crystal; space group; case; functional; remark; γ_surf [J/m^2]
Sr3Ga2O6; R-3; (10-11) face; r2SCAN+rVV10; perhaps lowered by a distortion; 1.15